OH adsorbed on bare Re(0001), coverage 0.95 per nm², intact
functional: RPBE
shortest bond from adsorbate O to surface Re: 2.19 Å

monoclinic HfO2 in P21/c, Nb on Hf's site next to interstitial F, charge -1, spin 1/2, about C1 symmetry, nucleus: O with 1 Nb at 2.02 Å and 2 Hf at 2.08 to 2.13 Å, 2.02 Å from the atom with the most spin
functional: r2SCAN on HSE06 geometries
remark: in a test radical the isotropic part was over 25% off the all-electron value
isotropic part of the ¹⁷O hyperfine tensor: 0.92 MHz
¹⁷O dipolar hyperfine coupling T (A∥ = a_iso + 2T): -3.38 MHz

layered hexagonal (held flat) AlN with Be on 12.5% of the cation sites and Sn on 12.5% of the cation sites, stress-free, one quasi-random Al36Be6Sn6N48 cell
functional: r2SCAN
remark: not checked against measurements
unit-cell parameter a: 3.284 Å
lattice constant c: 4.360 Å

a free-standing (0001) film of 7 cation layers cut from wurtzite (P63mc) AlN, 2×2 cell, with 3 × (OH⁻ added on the positive face and H⁺ added on the negative face), doped with 1 Sc for Al per 33 Å² cell, dopants in the outermost cation layer at the polarization's positive face
functional: r2SCAN on r2SCAN+rVV10 geometries
remark: not checked against measurements; includes a lasting rearrangement of the host
solution energy (taking up rock-salt ScN and giving off wurtzite AlN): -0.573 eV per Sc

α-cristobalite SiO2(101) with 4.9 single silanols per nm², after adding 2.5 HF per nm², one impact of a neutral 25 eV Ar atom, incident along the normal, aimed at a point 0.1 Å from the highest Si atom, on a line that passes 0.65 Å from F 0.4 Å above the top and 0.10 Å from Si 1.1 Å below the top, slab at 0 K, depths below the host's highest atom, negative above it
functional: r2SCAN molecular dynamics
remark: the total energy wasn't well conserved; one trajectory, not a mean
potential energy change at 562.6 fs: 5.14 eV

surface reaction CH2C(O)CHCHCHCH* + O* ⟶ CH2C(O)CHCHCHC* + OH* on the Pt(111) slab
functional: harmonic transition-state theory on rev-vdW-DF2
remark: this method missed its lab check on barriers
base-10 logarithm of the per-site forward rate constant in s⁻¹ at 200 °C and unit coverages: -1.4
base-10 logarithm of the per-site forward rate constant in s⁻¹ at 300 °C and unit coverages: 1.1
base-10 logarithm of the per-site forward rate constant in s⁻¹ at 400 °C and unit coverages: 2.9
log10 of the backward rate constant in site⁻¹ s⁻¹ at 300 °C and unit coverages: 2.1

H loss from adsorbed SiH4 to give SiH3* and H* on the Ni/Si termination of NiSi(111) after preadsorption of 6.9 Cl atoms nm⁻², in-plane cell area 1.16 nm²
functional: r2SCAN+rVV10//rev-vdW-DF2
remark: not checked against measurements; the layer rearranges into a higher form than its reference, and a lower one may exist
reaction energy with each species adsorbed separately: -0.32 eV

In-Ga-Zn oxide (amorphous, 1:3:6 metal atomic ratio), O atom (bonded to 1 Ga and 3 Zn at 1.92 to 2.09 Å), pristine, quenched model 7
functional: HSE06 on r2SCAN geometries
remark: such values missed their lab check; a learned potential made the glass
¹⁷O QCC (C_Q): 2.46 MHz

ZnO (zinc monoxide), Pt-for-Zn substitution, charge -1, spin 1/2, about Cs symmetry, nucleus: Pt with 3 O at 2.04 to 2.29 Å and 2 Zn at 2.67 to 2.68 Å, part of the defect and with the most spin
functional: HSE06
remark: transition-metal guests' couplings missed their lab check; the orbital term is left out, and may be large
axial component (A_∥ − A_iso)/2 of the ¹⁹⁵Pt hyperfine tensor: -188 MHz

MgO (magnesium monoxide), H interstitial adjacent to a Ga-for-Mg substitution, charge 0, C3v symmetry, local vibrational mode: the highest of 2, mainly a stretch of Ga-H
functional: r2SCAN
harmonic wavenumber: 2327 1/cm
wavenumber ν̃ in the harmonic approximation for ²H on the defect's H site: 1660 1/cm

amorphous In-Zn oxide (In:Zn = 5:1), O atom (bonded to 4 In; 3.88 Å from the defect) at interstitial H (charge +1; as a hydroxyl; nearest metals Zn at 2.4 Å, In at 2.6 Å, Zn at 2.7 Å, In at 2.7 Å and In at 2.8 Å)
functional: LAK on r2SCAN geometries
remark: such values missed their lab check; a learned potential made the glass
¹⁷O QCC (C_Q): 2.31 MHz

4H-carborundum, S-for-C substitution adjacent to a N-for-C substitution, 4H polytype, charge 0, spin 1/2, on the hexagonal site of C and the quasi-cubic site of C, about Cs symmetry, nucleus: N with 4 Si at 1.82 to 2.03 Å, part of the defect, 5.2 Å from the atom with the most spin
functional: HSE06
remark: probably depends on the cell's size
a_iso(¹⁴N): 0.49 MHz
¹⁴N anisotropic hyperfine constant b (A∥ = a + 2b): 0.18 MHz
e²Qq/h (¹⁴N): -0.87 MHz
nuclear quadrupole coupling asymmetry η: 0.45
site spin magnetisation (Voronoi-cell integration): 0.003 electrons
p-orbital spin population in the atom's PAW sphere: 0.002 electrons

Nb3Al in Pm-3n, antisite disorder, long-range order parameter 0.75, where 1 is ordered and 0 random
functional: PBEsol
shortest Al–Al distance: 2.56 Å
shortest Al–Nb distance: 2.61 Å
shortest Nb–Nb distance: 2.49 Å

amorphous indium-zinc oxide (2:1 In:Zn), In atom (neighbours O at 2.05, 2.12, 2.15 and 2.22 Å; H at 1.89 Å; nearest metal In at 3.13 Å; 1.89 Å from the defect) at an O vacancy holding one H (charge +1; as H on metal; the missing O was bonded to 3 In and 1 Zn; nearest metals In at 2.0 Å, Zn at 2.2 Å, In at 2.2 Å, In at 2.7 Å and Zn at 3.3 Å)
functional: LAK on r2SCAN geometries
remark: such values missed their lab check, which had only other elements; a learned potential made the glass; the sign means little, as η is near 1
¹¹⁵In quadrupolar coupling constant C_Q: 149 MHz
asymmetry parameter of the nuclear quadrupole interaction: 0.97

reaction CH3CHCH2* → CH2CHCH2* + H* on Si-terminated PtSi(011) (axes b < a < c) precovered with 12.7 Pt per nm², in-plane cell area 1.58 nm²
functional: harmonic transition-state theory on RPBE//rev-vdW-DF2
remark: the layer has a lower arrangement that the search missed; the surface itself rearranges; counts from the reactant's rearranged layer; the layer is metastable
base-10 logarithm of the reactive sticking coefficient at 300 °C: -7.3

Ta-doped β-Ga2O3 (C2/m, 4.17% of Ga sites substituted, 1.6×10²¹ cm⁻³), uncharged dopants in a regular array, each next to 6 oxygen atoms, r2SCAN lattice as before doping, mirror-only site symmetry, SOC ignored
functional: HSE06 on r2SCAN geometries
remark: not checked against measurements
centroid of the minority-spin Ta d resonance in the conduction band, measured from the valence band maximum: 6.50 eV
onset of the minority-spin Ta d-derived conduction-band states above the VBM: 6.25 eV
upper band edge of the Ta d level (minority spin) in the CB above the VB edge: 6.83 eV
occupancy of the minority-spin Ta d level in the conduction band: 0.0 %
Ta projection of the minority-spin Ta d-like band in the CB: 60 %

reactant complex of the gas-phase protolysis WH2Cp2 + CH3C(O)OH → WH2(CH3C(O)O)Cp + CpH, spin multiplicity 1
functional: ωB97M-V//ωB97X-D3(BJ)
remark: not checked against measurements
298 K enthalpy referenced to the isolated reactants: -39.3 kJ mol⁻¹

short-circuited VN(001)/KNbO3(001)/VN(001) heterostructure with KNbO3 in the tetragonal P4mm phase, 16 cation planes thick, ending in NbO2 below and KO above, rock-salt VN strained to fit the film, started as one domain, polarized toward the top interface, polarity named as it started
functional: r2SCAN+rVV10
remark: not checked against measurements; the film split into two opposed domains, so its polarization and field are only means
out-of-plane strain at the film center relative to bulk with the same in-plane lattice parameters: -0.8 %

vacant O site near the boundary between non-crystalline HfO2 and non-crystalline SiO2 (model 2), 1.2 Å into the amorphous SiO2 from interface 1, total charge 0, reaction: Si-Si + HF → Si-F + H-Si
functional: RPBE
remark: one path at one site in one model; an end point may not be fully relaxed; may include a change elsewhere in the stack; the reactants have a lower arrangement; not checked against measurements
activation energy of the forward reaction: 1.72 eV

As2Se3 in C2/m, interstitial Li
functional: r2SCAN+rVV10
remark: this charge state isn't settled
Li–Se nearest-neighbour bond length for charge -1: 2.67 Å

reaction Cu(hfac)(vtms)(g) + 7 (CH3)2NNH2(g) → Cu(s) + vtms(g) + 7 CH3NCH2(g) + 3 HCN(g) + 2 CO(g) + 13/2 H2(g) + 2 N2(g) + 6 HF(g), hfac: hexafluoroacetylacetonate, vtms: vinyltrimethylsilane, SiC5H12
functional: ωB97M-V with measured sublimation enthalpies
remark: this method missed its lab check
ΔH_rxn(298 K): 2.96 eV

the aqueous cleavage of the Si-O bond of Si(OH)3-OPO(OH)2 (a cluster model of phosphosilicate glass) by HF with HCl, 3 further explicit waters, etchant at 1 mol/L, its parts already together, associative path
functional: LC-ωPBE-D3(BJ)/SMD//B3LYP-D4
remark: this method missed its lab check; the change with temperature is unreliable
log10 k (Eyring, per bond, k in s⁻¹, 80 °C, 1 M preassociated etchant): 6.1

the gas-phase abstraction Ti(CH3)Cl3 + CH3 → Ti(CH3)Cl2 + CH3Cl
functional: ωB97M-V//ωB97X-D3(BJ)
remark: this method missed its lab check on transition metals' reaction enthalpies
enthalpy change of the reaction at 298 K: 33.5 kJ mol⁻¹
reaction Gibbs energy Δ_rG at 100 °C and 1 bar: 23.6 kJ mol⁻¹
reaction Gibbs energy Δ_rG at 200 °C and 1 bar: 22.0 kJ mol⁻¹
reaction Gibbs energy Δ_rG at 300 °C and 1 bar: 20.8 kJ mol⁻¹
reaction Gibbs energy Δ_rG at 400 °C and 1 bar: 19.9 kJ mol⁻¹

Gd-doped polar orthorhombic HfO2 (Pca2₁) with Gd on 6.25% of cation sites and charge-compensating vacancies on 1.56% of O sites, epitaxially strained to the (001) plane of the polar phase at +1% biaxial strain, in its own lowest-energy orientation, single Hf30Gd2O63 SQS
functional: r2SCAN+rVV10
mean atomic charge of Gd from Bader analysis: 2.20 e
mean atomic charge of Hf from Bader analysis: 2.73 e
mean atomic charge of O from Bader analysis: -1.37 e